fluorinated anatase TiO₂(001) (F_term = 4.7 nm⁻²) after exchanging 4.7 O nm⁻² for 2 F each (1.28 nm² supercell) was studied in r2SCAN+rVV10 (remark: a rebuilt layer, which a real surface needn't reach), where its highest occupied energy level in the top half of the slab with respect to vacuum equals -9.42 eV and its lowest unoccupied eigenvalue of the upper half of the slab, aligned to the vacuum level equals -6.64 eV.

Within HSE06//r2SCAN+rVV10, the 4H-SiC(000-1) slab whose top C atoms each carry one H, after adsorbing 2.0 HF per nm² (0.98 nm² supercell) (remark: a rebuilt layer, which a real surface needn't reach; on the hexagonally stacked one of this polytype's two terraces; r2SCAN+rVV10 missed its lab check on level shifts) is found to have a highest occupied energy level in the top half of the slab with respect to vacuum of -5.51 eV and a lowest unoccupied eigenvalue of the upper half of the slab, aligned to the vacuum level of -2.01 eV.

initially clean rutile SnO₂(110) with 1.6 O atoms per nm² each replaced by 2 Br atoms (1.29 nm² supercell) was studied in r2SCAN+rVV10 (remark: sensitive to the slab's thickness), where its highest occupied energy level in the top half of the slab with respect to vacuum equals -7.28 eV and its lowest unoccupied eigenvalue of the upper half of the slab, aligned to the vacuum level equals -5.85 eV.

the clean (110) surface of rutile-phase GeO₂ following HCl adsorption to a coverage of 2.8 molecules/nm² (1.07 nm² supercell) was studied in HSE06//r2SCAN+rVV10 (remark: sensitive to the slab's thickness), where its highest occupied energy level in the top half of the slab with respect to vacuum equals -9.08 eV and its lowest unoccupied eigenvalue of the upper half of the slab, aligned to the vacuum level equals -4.64 eV.